Relaxed structures from a DFT study of these cases:
- an O vacancy with added F near the interface of Al2O3 on GaN(0001)
- an O vacancy near the interface of Al2O3 on GaN(0001)

They can include metastable forms and reference structures, such as a clean host or a free molecule. Learned potentials proposed many of the starting structures, and made any amorphous part.

A periodic cell (Al52FGa75H4N75O78, charge +1), relaxed in HSE06:
285
Lattice="11.4785 0 0 -0.4415 11.47 0 -0.3313 -0.3754 23.6772" pbc="T T T"
N 7.856 5.499 0.045
N 0.793 10.09 0.04
N 8.741 2.455 0.121
N 2.526 4.005 0.1
N 10.953 4.79 0.12
N 6.538 0.176 0.236
N 0.338 1.689 0.196
N 4.747 6.268 0.158
N 6.959 8.556 0.155
N 3.902 9.368 0.19
N 1.684 7.067 0.259
N 10.043 7.834 0.307
N 9.152 10.885 0.299
Ga 5.158 1.483 0.683
Ga 2.159 2.193 0.713
Ga 7.356 3.737 0.677
Ga 10.479 3.013 0.768
Ga 4.312 4.477 0.757
Ga 1.22 5.25 0.804
Ga 9.578 6.003 0.804
Ga 6.55 6.754 0.772
Ga 3.482 7.575 0.819
Ga 0.343 8.361 0.839
Ga 5.667 9.833 0.828
Ga 2.543 10.628 0.751
Ga 10.966 11.34 0.8
Ga 8.299 0.732 0.858
Ga 8.681 9.082 0.896
N 5.189 1.452 2.669
N 2.121 2.211 2.678
N 10.511 2.983 2.719
N 7.398 3.739 2.673
N 4.314 4.503 2.715
N 1.235 5.276 2.744
N 6.532 6.798 2.73
N 2.547 10.633 2.713
N 10.962 11.385 2.74
N 8.291 0.7 2.781
N 9.618 6.024 2.752
N 3.445 7.574 2.754
N 0.362 8.344 2.772
N 8.726 9.1 2.814
N 5.651 9.866 2.762
Ga 3.438 0.946 3.348
Ga 5.643 3.226 3.332
Ga 6.511 0.194 3.369
Ga 0.363 1.708 3.355
Ga 8.734 2.495 3.358
Ga 2.556 3.989 3.357
Ga 10.95 4.761 3.38
Ga 7.845 5.511 3.35
Ga 4.767 6.285 3.359
Ga 1.682 7.057 3.39
Ga 10.066 7.814 3.384
Ga 6.957 8.58 3.401
Ga 3.874 9.368 3.373
Ga 0.804 10.126 3.404
Ga 9.188 10.896 3.392
N 6.525 0.193 5.319
N 3.434 0.953 5.309
N 0.368 1.711 5.313
N 8.752 2.484 5.312
N 5.647 3.238 5.294
N 2.554 4.002 5.316
N 10.96 4.767 5.333
N 7.859 5.534 5.302
N 4.766 6.306 5.313
N 1.681 7.062 5.337
N 10.078 7.828 5.335
N 6.973 8.605 5.342
N 3.876 9.373 5.327
N 0.802 10.128 5.348
N 9.201 10.902 5.339
Ga 8.299 0.696 5.943
Ga 5.195 1.46 5.947
Ga 7.417 3.751 5.922
Ga 4.323 4.517 5.929
Ga 9.625 6.042 5.941
Ga 6.538 6.812 5.933
Ga 8.754 9.113 5.949
Ga -0.072 -0.062 5.983
Ga 2.121 2.226 5.974
Ga 10.523 2.978 5.951
Ga 1.246 5.282 5.973
Ga 3.444 7.586 5.955
Ga 0.365 8.342 5.973
Ga 5.641 9.881 5.961
Ga 2.562 10.648 5.981
N -0.052 -0.059 7.946
N 8.305 0.688 7.896
N 5.188 1.463 7.899
N 2.122 2.244 7.944
N 10.539 2.972 7.909
N 7.429 3.753 7.867
N 4.324 4.535 7.881
N 1.248 5.297 7.945
N 9.63 6.047 7.894
N 6.554 6.835 7.877
N 3.444 7.599 7.909
N 0.38 8.349 7.929
N 8.774 9.124 7.898
N 5.641 9.889 7.915
N 2.561 10.659 7.939
Ga 6.53 0.21 8.536
Ga 8.757 2.474 8.492
Ga 5.654 3.251 8.473
Ga 10.944 4.766 8.519
Ga 7.854 5.541 8.492
Ga 4.787 6.327 8.486
Ga 10.088 7.834 8.518
Ga 6.999 8.629 8.499
Ga 9.211 10.908 8.547
Ga 3.431 0.967 8.594
Ga 0.376 1.713 8.609
Ga 2.579 4.024 8.566
Ga 1.699 7.087 8.579
Ga 3.874 9.378 8.566
Ga 0.815 10.121 8.597
N 8.766 2.476 10.427
N 5.663 3.265 10.397
N 4.817 6.347 10.413
N 7.026 8.666 10.441
N 6.516 0.237 10.49
N 10.922 4.761 10.475
N 7.833 5.534 10.453
N 10.099 7.818 10.462
N 3.862 9.384 10.529
N 9.246 10.923 10.501
N 3.395 0.986 10.568
N 0.384 1.716 10.618
N 2.602 4.062 10.562
N 1.717 7.09 10.574
N 0.83 10.092 10.572
Ga 7.426 3.729 10.993
Ga 4.423 4.577 11.035
Ga 9.576 6.045 11.033
Ga 6.561 6.869 11.047
Ga 5.667 9.909 11.043
Ga 8.307 0.702 11.126
Ga 5.185 1.523 11.121
Ga 10.483 2.977 11.098
Ga 1.215 5.307 11.077
Ga 8.804 9.145 11.063
Ga -0.039 -0.1 11.221
Ga 3.518 7.577 11.158
Ga 0.355 8.319 11.195
Ga 2.564 10.664 11.232
Ga 2.137 2.305 11.254
H 8.379 0.724 12.668
O 7.403 3.392 12.841
O 6.756 7.256 12.843
O 4.958 1.872 12.897
O 4.893 4.678 12.871
O 0.747 5.328 12.886
O 9.381 6.245 12.922
O 3.985 7.305 12.941
O 9.103 9.07 12.923
O 5.428 9.838 12.872
O 10.366 3.025 13.045
O 1.81 2.749 13.121
O 0.092 8.105 13.125
O -0.181 10.975 13.055
O 2.631 10.885 13.151
Al 5.738 3.244 13.604
Al 8.306 7.664 13.629
Al -0.447 6.499 13.654
Al 8.752 2.831 13.843
Al 0.374 3.785 13.787
Al 5.395 8.209 13.812
Al 10.661 9.525 13.914
Al 4.262 10.708 13.897
Al 4.178 5.84 14.005
Al 1.637 -0.095 14.329
O 8.584 1.279 14.74
Al 2.677 2.696 14.688
O 10.902 5.095 14.832
F 2.613 6.144 14.873
O 7.069 8.522 14.853
O 5.424 0.373 15.012
O 3.933 3.942 15.036
O 4.331 9.278 14.963
O 0.34 0.955 15.146
O 5.207 6.753 15.072
O 9.645 7.326 15.056
O 6.442 2.908 15.223
O 0.749 9.869 15.233
O 9.495 10.237 15.199
O 2.906 1.026 15.268
O 8.783 3.843 15.25
Al 9.164 5.537 15.335
Al 10.095 0.517 15.382
Al 6.937 1.089 15.545
O 1.155 3.403 15.485
O 7.474 5.793 15.896
Al 8.02 9.586 15.935
Al 6.555 7.283 16.175
Al 7.298 4.031 16.409
Al 4.425 0.868 16.476
Al -0.03 4.833 16.53
O 7.236 11.021 16.514
Al 2.373 6.509 16.577
Al 0.529 1.937 16.706
Al 4.076 9.13 16.657
Al 4.295 4.034 16.782
O 0.718 6.335 16.813
O 2.528 8.239 16.784
O 10.262 1.337 16.907
Al 0.996 9.25 16.856
O 9.785 5.684 17.049
Al 9.723 7.496 17.099
O 8.079 8.206 17.051
O 6.127 1.379 17.171
O 3.799 2.417 17.285
O 5.337 8.026 17.356
O 10.823 8.854 17.398
O 3.912 10.748 17.407
O 5.86 4.446 17.481
O 3.209 5.275 17.489
O -0.144 3.452 17.607
O 8.44 3.727 17.838
Al 7.134 0.307 18.041
O 1.47 1.365 18.116
Al 9.539 2.402 18.085
O 1.55 9.878 18.482
Al 9.053 5.254 18.738
O 8.456 1.118 18.778
Al 3.313 2.337 19.002
O 9.738 7.193 18.983
Al 5.058 7.666 19.084
Al 10.277 9.282 19.095
Al 1.51 -0.017 19.234
O 5.873 10.743 19.206
O 2.1 3.665 19.346
Al 5.867 4.628 19.312
O 8.671 10.068 19.342
Al 4.05 10.642 19.332
O -0.65 10.993 19.306
Al 2.893 5.317 19.415
O 1.641 6.643 19.443
O 3.716 8.798 19.373
Al 0.272 3.416 19.46
O 4.624 6.01 19.477
O 3.38 0.61 19.581
O 10.521 2.137 19.574
O 10.672 4.909 19.561
Al 9.825 0.441 19.703
O 4.779 3.253 19.724
O 7.534 5.194 19.737
Al 1.914 8.45 19.65
Al -0.205 6.644 19.846
O 6.488 8.083 19.944
Al 7.095 9.677 19.875
O 0.1 8.499 20.083
O 1.566 -0.28 21.139
O 0.532 3.588 21.346
O 3.017 5.127 21.317
O 3.949 10.611 21.298
O 9.287 0.595 21.427
O 6.723 2.087 21.364
O 5.796 4.768 21.516
O 2.029 8.65 21.463
O 3.382 2.269 21.567
Al 5.227 2.92 21.6
O 8.95 3.847 21.604
O 10.786 6.33 21.583
O 7.226 9.751 21.638
Al 3.15 0.446 21.692
Al 7.602 5.125 21.683
O 8.018 6.919 21.736
O 4.815 7.649 21.739
O 10.018 9.257 21.755
Al 0.462 9.59 21.773
Al 8.338 2.121 21.913
Al 2.227 3.628 21.901
Al 10.598 4.519 21.907
Al 6.623 8.063 21.9
Al 4.464 5.898 21.972
Al 3.649 9.005 22.018
Al 9.622 7.527 22.165
Al 8.748 10.457 22.166
H 6.246 -0.226 22.895
H -0.01 1.296 22.855
H 1.344 6.719 22.918
N 3.092 0.508 23.659
N 5.254 2.867 23.658

A periodic cell (Al52FGa75H4N75O78, charge +1), relaxed in HSE06:
285
Lattice="11.4785 0 0 -0.4415 11.47 0 -0.3313 -0.3754 23.6772" pbc="T T T"
N 0.789 10.082 0.024
N 8.736 2.454 0.124
N 5.61 3.231 0.111
N 2.534 4.006 0.08
N 10.941 4.795 0.12
N 7.848 5.494 0.051
N 6.953 8.551 0.149
N 0.337 1.688 0.196
N 4.734 6.26 0.162
N 3.893 9.361 0.166
N 6.534 0.17 0.25
N 1.675 7.061 0.255
N 10.029 7.835 0.302
N 9.149 10.888 0.299
Ga 5.15 1.453 0.735
Ga 2.158 2.194 0.71
Ga 7.391 3.747 0.743
Ga 2.537 10.625 0.735
Ga 10.478 3.013 0.77
Ga 4.296 4.483 0.797
Ga 1.214 5.241 0.798
Ga 9.568 6.007 0.81
Ga 6.547 6.749 0.776
Ga 3.47 7.575 0.819
Ga 0.332 8.355 0.835
Ga 5.657 9.821 0.825
Ga 10.965 11.337 0.8
Ga 8.298 0.73 0.87
Ga 8.672 9.084 0.897
N 5.182 1.438 2.699
N 2.116 2.205 2.678
N 10.505 2.976 2.723
N 7.405 3.733 2.715
N 4.305 4.497 2.74
N 1.227 5.264 2.741
N 6.527 6.788 2.736
N 2.539 10.625 2.702
N 10.956 11.377 2.741
N 8.288 0.695 2.792
N 9.611 6.019 2.758
N 3.436 7.566 2.754
N 0.352 8.334 2.768
N 8.72 9.093 2.815
N 5.644 9.855 2.761
Ga 6.511 0.18 3.382
Ga 3.425 0.934 3.359
Ga 0.355 1.7 3.362
Ga 8.738 2.484 3.39
Ga 5.641 3.218 3.352
Ga 2.542 3.981 3.374
Ga 10.942 4.754 3.391
Ga 7.844 5.511 3.378
Ga 4.761 6.283 3.372
Ga 1.671 7.046 3.394
Ga 10.059 7.806 3.395
Ga 6.953 8.571 3.409
Ga 3.865 9.36 3.374
Ga 0.796 10.113 3.403
Ga 9.182 10.885 3.403
N 6.522 0.183 5.326
N 3.424 0.938 5.315
N 0.352 1.697 5.322
N 8.749 2.472 5.341
N 5.644 3.228 5.308
N 2.541 3.989 5.329
N 10.949 4.754 5.344
N 7.856 5.524 5.325
N 4.761 6.295 5.322
N 1.667 7.045 5.341
N 10.068 7.81 5.344
N 6.97 8.593 5.35
N 3.868 9.361 5.326
N 0.789 10.107 5.346
N 9.191 10.883 5.349
Ga 4.315 4.505 5.934
Ga -0.081 -0.082 5.991
Ga 8.294 0.681 5.964
Ga 5.189 1.448 5.952
Ga 2.107 2.208 5.98
Ga 10.519 2.971 5.985
Ga 7.412 3.743 5.951
Ga 1.228 5.267 5.996
Ga 9.621 6.028 5.976
Ga 6.535 6.802 5.952
Ga 3.431 7.572 5.956
Ga 0.35 8.323 5.99
Ga 8.753 9.093 5.975
Ga 5.637 9.871 5.961
Ga 2.545 10.63 5.981
N -0.064 -0.091 7.948
N 8.297 0.672 7.916
N 5.18 1.452 7.902
N 2.104 2.214 7.943
N 10.532 2.966 7.948
N 7.419 3.746 7.898
N 4.317 4.517 7.882
N 9.624 6.025 7.928
N 6.551 6.823 7.892
N 3.429 7.58 7.904
N 0.358 8.315 7.944
N 8.779 9.094 7.926
N 5.64 9.887 7.907
N 2.537 10.635 7.932
N 1.227 5.271 7.967
Ga 8.746 2.459 8.52
Ga 5.644 3.238 8.49
Ga 7.853 5.536 8.543
Ga 4.778 6.313 8.478
Ga 6.99 8.625 8.508
Ga 3.873 9.368 8.534
Ga 6.518 0.204 8.552
Ga 3.424 0.94 8.574
Ga 0.357 1.674 8.617
Ga 2.571 3.995 8.555
Ga 10.927 4.761 8.602
Ga 1.683 7.062 8.593
Ga 10.082 7.794 8.593
Ga 0.793 10.081 8.616
Ga 9.204 10.885 8.569
N 5.647 3.252 10.426
N 4.801 6.335 10.399
N 7.009 8.685 10.437
N 6.488 0.257 10.514
N 3.395 0.947 10.544
N 8.749 2.463 10.451
N 2.608 3.998 10.528
N 7.822 5.539 10.499
N 3.87 9.386 10.473
N 9.229 10.902 10.516
N 0.354 1.644 10.615
N 10.908 4.762 10.59
N 1.716 7.044 10.58
N 10.095 7.762 10.553
N 0.806 10.016 10.584
Ga 7.415 3.729 11.019
Ga 4.402 4.572 11.029
Ga 5.143 1.528 11.115
Ga 10.479 2.936 11.111
Ga 1.25 5.252 11.099
Ga 6.534 6.886 11.054
Ga 3.509 7.599 11.08
Ga 8.797 9.124 11.076
Ga 5.645 9.921 11.063
Ga 8.295 0.686 11.155
Ga 2.103 2.239 11.183
Ga 2.545 10.613 11.176
Ga 9.537 6.032 11.264
Ga 0.362 8.231 11.303
Ga -0.5 11.281 11.283
H 8.332 0.661 12.695
O 7.364 3.344 12.848
O 6.619 7.447 12.804
O 4.736 2.059 12.942
O 4.921 4.802 12.859
O 1.23 5.079 12.937
O 3.955 7.513 12.867
O 9.126 9.011 12.908
O 5.344 9.988 12.883
O 10.412 2.95 13.028
O 1.872 2.461 13.088
O 8.936 6.164 13.078
O -0.225 10.758 13.091
O 2.58 10.849 13.05
O 0.28 7.864 13.25
Al 8.174 7.734 13.635
Al 5.726 3.385 13.717
Al 0.492 3.614 13.75
Al 4.206 6.073 13.845
Al 5.352 8.385 13.801
Al 8.777 2.857 13.855
Al 10.621 9.233 14.046
Al 4.149 10.796 13.952
Al 3.321 2.229 14.086
Al 0.818 6.383 14.175
Al 1.151 11.222 14.276
O 10.973 5.211 14.548
F 2.634 6.181 14.601
O 8.682 1.3 14.733
Al 9.275 5.723 14.82
O 7.004 8.643 14.848
O 5.555 0.44 14.935
O 4.134 3.625 14.926
O 5.194 6.858 15.014
O 4.233 9.354 14.984
O 3.113 0.74 15.087
O 9.618 7.608 15.07
O 0.443 0.842 15.174
O 6.665 2.942 15.2
O 8.962 3.982 15.166
O 0.765 9.729 15.229
O 9.506 10.235 15.236
Al 10.175 0.497 15.36
O 0.866 3.385 15.481
Al 7.044 1.134 15.553
O 7.581 5.926 15.698
Al 8.013 9.63 15.941
Al 6.551 7.325 16.12
O 0.844 6.253 16.186
Al 7.48 4.189 16.27
Al -0.151 4.744 16.303
Al 4.518 0.789 16.434
O 7.279 11.081 16.536
Al 0.554 1.989 16.634
Al 4.321 3.92 16.682
Al 4.027 9.073 16.667
O 10.31 1.39 16.864
O 2.491 8.179 16.899
Al 0.988 9.243 16.872
O 9.893 5.766 16.968
Al 9.646 7.534 16.951
O 3.775 2.297 17.14
O 8.01 8.255 17.07
O 6.135 1.393 17.158
O 5.921 4.51 17.268
Al 2.129 6.492 17.283
O 5.325 8.02 17.337
O 10.839 8.794 17.417
O 3.937 10.714 17.411
O 3.188 5.11 17.506
O -0.15 3.521 17.648
O 8.493 3.8 17.764
Al 7.157 0.356 18.049
Al 9.605 2.467 18.048
O 1.516 1.349 18.061
O 1.544 9.912 18.474
Al 9.089 5.328 18.655
O 8.478 1.198 18.755
Al 3.11 2.215 18.758
O 1.517 6.737 19.022
O 9.666 7.218 18.978
Al 5.936 4.638 19.074
Al 5.082 7.687 19.065
Al 10.232 9.27 19.075
Al 1.481 -0.017 19.238
O 5.878 10.803 19.221
O 8.651 10.112 19.334
Al 4.058 10.652 19.32
O -0.667 10.995 19.283
O 2.045 3.539 19.4
O 4.548 3.497 19.352
Al 3.31 4.854 19.407
O 4.739 6.019 19.41
O 3.719 8.8 19.372
Al 0.235 3.475 19.475
O 3.368 0.622 19.591
O 10.551 2.147 19.572
O 10.639 4.953 19.588
Al 1.899 8.48 19.591
Al 9.82 0.475 19.683
O 7.533 5.174 19.686
Al -0.277 6.69 19.809
O 6.488 8.126 19.948
Al 7.083 9.72 19.884
O 0.082 8.516 20.08
O 1.575 -0.279 21.134
O 3.047 5.118 21.241
O 3.947 10.6 21.285
O 9.27 0.612 21.415
O 6.696 2.107 21.363
O 0.526 3.633 21.367
O 2.022 8.603 21.414
O 3.522 2.318 21.605
O 8.937 3.852 21.602
O 5.763 4.698 21.567
Al 7.576 5.108 21.642
O 10.796 6.368 21.577
O 7.219 9.766 21.649
Al 3.186 0.469 21.663
O 7.999 6.902 21.723
O 4.815 7.628 21.729
O 9.999 9.263 21.75
Al 0.455 9.578 21.755
Al 8.329 2.131 21.913
Al 5.278 2.917 21.884
Al 2.243 3.625 21.866
Al 10.583 4.55 21.905
Al 6.619 8.068 21.889
Al 4.468 5.885 21.979
Al 3.639 8.985 21.987
Al 9.6 7.532 22.16
Al 8.743 10.473 22.164
H 6.236 -0.229 22.909
H -0.014 1.297 22.855
H 1.328 6.718 22.915
N 3.097 0.514 23.648

A periodic cell (Al52Ga75H4N75O79), relaxed in r2SCAN:
285
Lattice="11.4785 0 0 -0.4415 11.47 0 -0.3313 -0.3754 23.6772" pbc="T T T"
N 7.86 5.498 0.046
N 0.792 10.086 0.033
N 8.744 2.455 0.116
N 2.53 4.001 0.083
N 10.952 4.788 0.109
N 6.539 0.174 0.228
N 0.338 1.687 0.184
N 4.747 6.264 0.162
N 1.685 7.064 0.249
N 6.961 8.553 0.152
N 3.904 9.366 0.19
N 10.043 7.833 0.305
N 9.15 10.882 0.296
Ga 5.157 1.481 0.675
Ga 2.16 2.192 0.698
Ga 7.358 3.736 0.675
Ga 2.543 10.626 0.742
Ga 10.48 3.014 0.76
Ga 4.31 4.474 0.752
Ga 1.222 5.244 0.788
Ga 9.58 6.001 0.802
Ga 6.55 6.751 0.771
Ga 3.483 7.573 0.814
Ga 0.344 8.359 0.832
Ga 5.668 9.831 0.822
Ga 10.966 11.338 0.79
Ga 8.299 0.733 0.851
Ga 8.68 9.08 0.893
N 5.187 1.454 2.662
N 2.118 2.213 2.667
N 10.509 2.985 2.713
N 7.396 3.74 2.67
N 4.311 4.503 2.711
N 1.232 5.277 2.733
N 6.531 6.799 2.729
N 2.544 10.636 2.706
N 10.958 11.388 2.733
N 8.289 0.703 2.776
N 9.616 6.025 2.751
N 3.442 7.576 2.751
N 0.36 8.345 2.766
N 8.724 9.102 2.812
N 5.65 9.869 2.758
Ga 3.435 0.95 3.342
Ga 5.641 3.228 3.33
Ga 6.509 0.199 3.366
Ga 0.36 1.711 3.35
Ga 8.732 2.498 3.357
Ga 2.552 3.99 3.352
Ga 10.949 4.762 3.377
Ga 7.842 5.512 3.351
Ga 4.764 6.286 3.356
Ga 1.679 7.057 3.385
Ga 10.065 7.816 3.382
Ga 6.955 8.582 3.4
Ga 3.872 9.371 3.367
Ga 0.8 10.128 3.398
Ga 9.185 10.9 3.389
N 6.521 0.204 5.315
N 3.428 0.962 5.302
N 0.361 1.716 5.308
N 8.746 2.491 5.309
N 5.644 3.246 5.29
N 2.548 4.006 5.309
N 10.954 4.771 5.33
N 7.853 5.538 5.301
N 4.762 6.311 5.309
N 1.675 7.067 5.332
N 10.073 7.833 5.331
N 6.969 8.61 5.34
N 3.871 9.38 5.319
N 0.794 10.133 5.342
N 9.195 10.909 5.336
Ga 8.295 0.706 5.948
Ga 5.189 1.471 5.948
Ga 7.411 3.756 5.933
Ga 4.317 4.523 5.928
Ga 9.618 6.046 5.943
Ga 6.534 6.817 5.939
Ga -0.078 -0.055 5.985
Ga 2.113 2.232 5.975
Ga 10.515 2.981 5.956
Ga 1.239 5.286 5.974
Ga 3.44 7.592 5.952
Ga 0.359 8.347 5.972
Ga 8.75 9.119 5.952
Ga 5.638 9.891 5.955
Ga 2.555 10.657 5.973
N -0.06 -0.05 7.944
N 8.301 0.703 7.899
N 5.178 1.482 7.896
N 2.109 2.252 7.94
N 10.524 2.975 7.909
N 7.419 3.763 7.877
N 4.315 4.545 7.875
N 1.238 5.302 7.941
N 9.618 6.055 7.89
N 6.548 6.843 7.881
N 3.44 7.609 7.903
N 0.369 8.356 7.924
N 8.77 9.133 7.897
N 5.639 9.906 7.902
N 2.551 10.672 7.924
Ga 6.521 0.231 8.536
Ga 8.745 2.487 8.523
Ga 5.642 3.269 8.496
Ga 10.929 4.771 8.521
Ga 7.847 5.548 8.514
Ga 4.78 6.332 8.493
Ga 10.078 7.837 8.528
Ga 6.992 8.643 8.498
Ga 3.871 9.399 8.549
Ga 3.424 0.978 8.595
Ga 0.363 1.722 8.622
Ga 2.575 4.03 8.571
Ga 1.691 7.094 8.573
Ga 0.808 10.13 8.596
Ga 9.204 10.918 8.556
N 5.64 3.296 10.416
N 4.807 6.359 10.415
N 7.016 8.69 10.433
N 6.504 0.271 10.478
N 8.745 2.493 10.459
N 10.902 4.764 10.464
N 7.826 5.547 10.473
N 10.087 7.818 10.471
N 3.864 9.422 10.497
N 9.236 10.934 10.507
N 3.389 0.997 10.558
N 0.366 1.722 10.625
N 2.594 4.062 10.553
N 1.711 7.097 10.56
N 0.823 10.099 10.563
Ga 5.663 9.944 11.035
Ga 8.29 0.712 11.148
Ga 5.174 1.552 11.141
Ga 10.469 2.988 11.14
Ga 7.396 3.747 11.054
Ga 4.399 4.599 11.092
Ga 1.206 5.303 11.053
Ga 9.571 6.044 11.069
Ga 6.551 6.891 11.05
Ga 3.512 7.624 11.114
Ga 8.795 9.155 11.073
Ga -0.047 -0.097 11.238
Ga 0.352 8.325 11.194
Ga 2.558 10.678 11.225
Ga 2.129 2.305 11.258
H 8.325 0.682 12.68
O 0.709 5.27 12.83
O 6.791 7.308 12.826
O 4.9 1.897 12.905
O 7.324 3.439 12.887
O 4.773 4.753 12.935
O 4.013 7.5 12.878
O 9.128 9.072 12.922
O 5.474 9.939 12.866
O 9.412 6.231 12.98
O 1.804 2.692 13.111
O 10.343 3.038 13.076
O 0.118 8.092 13.107
O -0.178 10.942 13.055
O 2.63 10.884 13.13
Al 8.331 7.679 13.644
Al 5.575 3.285 13.75
Al -0.353 6.477 13.652
Al 0.405 3.77 13.82
Al 5.445 8.303 13.793
Al 8.689 2.859 13.878
Al 4.049 6.065 13.946
Al 10.674 9.494 13.941
Al 4.27 10.782 13.888
Al 1.638 -0.155 14.34
O 8.599 1.266 14.723
Al 2.693 2.576 14.663
O 2.586 5.918 14.816
O 7.101 8.562 14.846
O 10.984 5.127 14.874
O 4.358 9.347 14.948
O 5.437 0.427 15.018
O 5.231 6.839 14.999
O 4.12 3.541 15.056
O 9.674 7.369 15.083
O 0.351 0.898 15.151
O 6.587 2.894 15.224
O 0.736 9.793 15.219
O 9.499 10.234 15.211
O 2.902 0.909 15.289
O 8.868 3.861 15.282
Al 9.205 5.562 15.297
Al 10.102 0.517 15.369
O 1.198 3.305 15.483
Al 6.961 1.102 15.564
O 7.491 5.807 15.849
Al 8.029 9.603 15.959
Al 6.552 7.291 16.139
Al 7.339 4.051 16.402
Al 2.382 6.429 16.427
Al 4.422 0.853 16.497
O 7.241 11.034 16.537
Al -0.034 4.894 16.597
Al 4.07 9.108 16.625
Al 0.541 1.935 16.688
Al 4.274 3.961 16.776
O 2.551 8.191 16.762
Al 1.011 9.168 16.849
O 10.254 1.363 16.887
O 0.74 6.368 16.946
O 9.777 5.702 17.051
Al 9.717 7.51 17.093
O 8.07 8.21 17.065
O 6.119 1.387 17.194
O 5.347 8.023 17.339
O 3.781 2.362 17.36
O 5.859 4.432 17.444
O 10.816 8.861 17.409
O 3.926 10.72 17.415
O 3.196 5.213 17.486
O -0.126 3.465 17.613
O 8.444 3.742 17.857
Al 7.127 0.32 18.06
O 1.429 1.337 18.116
Al 9.542 2.41 18.083
O 1.559 9.846 18.476
Al 9.056 5.274 18.746
O 8.457 1.127 18.788
O 9.734 7.19 19.001
Al 3.354 2.325 19.072
Al 5.064 7.649 19.057
Al 10.273 9.27 19.101
Al 1.508 -0.04 19.215
O 5.874 10.743 19.22
Al 5.878 4.623 19.262
O 8.666 10.065 19.337
Al 4.055 10.617 19.321
O -0.65 10.976 19.322
O 2.116 3.638 19.389
Al 2.895 5.31 19.372
O 3.728 8.776 19.392
Al 0.285 3.396 19.455
O 4.636 5.993 19.463
O 1.65 6.624 19.495
O 3.379 0.581 19.593
O 10.522 2.133 19.576
O 10.673 4.899 19.577
Al 9.831 0.439 19.699
O 4.828 3.241 19.737
O 7.525 5.205 19.735
Al 1.926 8.426 19.65
Al -0.189 6.636 19.846
O 6.489 8.067 19.937
Al 7.093 9.664 19.865
O 0.105 8.493 20.088
O 1.566 -0.291 21.139
O 3.03 5.118 21.311
O 3.966 10.598 21.308
O 9.298 0.59 21.429
O 6.725 2.05 21.375
O 0.526 3.565 21.353
O 3.391 2.259 21.542
O 5.804 4.761 21.546
O 2.034 8.641 21.471
Al 5.246 2.919 21.598
O 8.943 3.842 21.596
O 10.795 6.328 21.589
O 7.223 9.745 21.633
Al 3.158 0.431 21.673
Al 7.599 5.126 21.677
O 8.022 6.916 21.736
O 4.821 7.637 21.748
O 10.014 9.252 21.753
Al 0.464 9.579 21.761
Al 8.347 2.112 21.904
Al 2.23 3.623 21.873
Al 10.597 4.514 21.887
Al 6.622 8.056 21.891
Al 4.466 5.889 21.971
Al 3.656 8.993 22.015
Al 9.627 7.522 22.16
Al 8.745 10.452 22.161
H -0.011 1.295 22.84
H 6.245 -0.224 22.884
H 1.349 6.72 22.906
N 3.093 0.506 23.648
N 5.256 2.864 23.655
